formula & space group & system & theory & result \\
\hline
SrCu$_2$GeS$_4$ & I$\bar{4}$2m, tetragonal & - & r2SCAN & formation energy -0.9 eV per atom \\
clinopyroxene CaZnGe2O6 & C2/c & - & r2SCAN & formation energy -2.2 eV per atom \\
PtGeSe & Pca2$_1$, orthorhombic & (010) surface plane & HSE06, as a correction to r2SCAN+rVV10 & ionisation energy by HSE06 5.88 eV; electron affinity by HSE06 at the most stable face 4.79 eV \\
Zr5Ir3 & P6122 & (0001) surface & r2SCAN & surface energy 1.8 J/m² \\
CaTa$_2$C$_3$ & P$\bar{3}$m1, trigonal & - & r2SCAN & shear modulus 156 GPa; Young's modulus 376 GPa \\
Ca$_2$Ag$_2$Al & Immm, orthorhombic & neutral vacancy on the Ca sublattice, in the calcium-rich limit & r2SCAN & formation energy 2.2 eV \\
In$_6$MoO$_{12}$ & R$\bar{3}$, rhombohedral & - & r2SCAN & electronic permittivity by r2SCAN 5.19 \\
LaCrTeO$_6$ & P$\bar{3}$1c, trigonal & (10$\bar{1}$2) surface plane & r2SCAN+U & surface energy 1.2 J/m² \\